Calculated properties

formula; symmetry; functional; G [GPa]; modulus of elasticity [GPa]; Poisson's ratio ν; density [g cm⁻³]; hydrostatic bulk modulus [GPa]; universal anisotropy factor AU; expt.
Y6MgSn2S14; P3, no. 143; r2SCAN meta-GGA; 32.1; 82.4; 0.29; 4.06; 63.7; 0.22; -
Y2RuZnC; P4/mmm; r2SCAN meta-GGA; 66.7; 168; 0.26; 6.24; 112; 1.6; -
NbPd4Pt4; I4/mmm; r2SCAN meta-GGA; 74.9; 202; 0.35; 15.7; 228; 0.78; -
Y2SiS; I41/amd; r2SCAN meta-GGA; 54.6; 133; 0.22; 4.24; 78.6; 0.58; -
ScTa2Ga4; I4/mmm, no. 139; r2SCAN meta-GGA; 80.2; 202; 0.26; 9.51; 138; 0.61; -
NbMn4Fe; F-43m, no. 216; r2SCAN meta-GGA; 90.8; 221; 0.22; 7.69; 131; 0.00; -
Sc3Te2S2; C2/m; r2SCAN meta-GGA; 37.1; 92.3; 0.25; 4.52; 60.2; 0.66; -
LiCeGe2; Pnma, no. 62; r2SCAN meta-GGA; 44.9; 107; 0.19; 5.78; 54.6; 0.64; -
Sc2TiGa9; P4/mmm; r2SCAN meta-GGA; 35.1; 93.0; 0.33; 6.46; 88.7; 0.36; -
Ti3VGa2N2; P3m1, no. 156; r2SCAN meta-GGA; 123; 297; 0.21; 5.97; 170; 0.04; -
Ba2TeSe; R-3m, no. 166; r2SCAN+rVV10; 20.9; 52.5; 0.26; 5.06; 36.2; 1.3; -
MnFeTi2O6; P1, no. 1; r2SCAN+U; 69.0; 183; 0.33; 4.66; 176; 0.37; -
orthorhombic Ba2TmCu3O7; -; r2SCAN meta-GGA; 66.0; 169; 0.28; 7.29; 120; 0.59; -
Co5RuAl6; Cmmm, no. 65; r2SCAN meta-GGA; 129; 312; 0.21; 6.60; 180; 0.31; -
La3AgSn3; C2/m, no. 12; r2SCAN meta-GGA; 33.5; 84.9; 0.27; 7.02; 60.3; 0.39; -
V3Mn2Ga2; R-3m, no. 166; r2SCAN meta-GGA; 83.1; 201; 0.21; 7.04; 117; 1.1; -
Sc6Te2Se; C2/m, no. 12; r2SCAN meta-GGA; 43.1; 108; 0.26; 4.89; 73.3; 0.68; -
KInF4; Pnma, no. 62; r2SCAN meta-GGA; 18.4; 46.2; 0.25; 3.78; 30.4; 1.4; -
AgAu2InTe4; I-42m, no. 121; r2SCAN+rVV10; 7.4; 21.2; 0.44; 7.49; 55.0; 2.5; -
ScFeRu4Ga2; P4/mmm, no. 123; r2SCAN meta-GGA; 100; 259; 0.29; 9.59; 208; 0.36; -
ZrFe3Ge2; P6_3/mmc, no. 194; r2SCAN meta-GGA; 59.1; 155; 0.31; 7.66; 132; 0.84; -
Gd2Ge2O7; P1, no. 1; r2SCAN meta-GGA; 43.1; 116; 0.35; 6.61; 124; 1.4; Gd2Ge2O7 (phase not stated): density 6.7 g/cm³
C9H7BrN2O4; P2_1, no. 4; r2SCAN+rVV10; 4.9; 13.1; 0.33; 1.96; 12.3; 2.1; -
ZnTa2N4; Fd-3m, no. 227; r2SCAN meta-GGA; 128; 322; 0.26; 9.66; 223; 0.26; -